First-principles data

crystal & case & functional & remark & orders of magnitude in uptake-rate ratio, oxidized Ru over SiO$_{2}$, at 250 °C \\
\hline
disordered RuO2 layer on Ru(0001), with 3.8 OH per nm² (a model of ruthenium's native oxide) versus amorphous SiO2 with 4.1 OH per nm² & initial uptake of MoCl5 after the inhibitor bis(dimethylamino)dimethylsilane (100 Pa; a full layer wherever it stays), precursor at 10 Pa & transition-state theory on r2SCAN+rVV10 (no better than guessing on published processes) & this method missed its lab check on sticking probabilities; first steps on ideal surfaces, not a film's selectivity; one patch of a glass that a learned potential made; the slab has a lower form; this approach missed its lab check on selectivity; uptake on oxidised Ru is rough & 6.8 \\